Computed values

Fe-Pd compound Fe₃Pd₅ (space group Cmmm) | r2SCAN | volume per atom 14.1 Å³ per atom